Simulation summary

When a neutral Sc-on-Ir antisite in ScIrBi (F-43m) (24-atom cell, from the pure elements) is calculated with MS0 (remark: doubtful: it includes the strain energy of another functional's geometry), the E_f is 2.4 eV.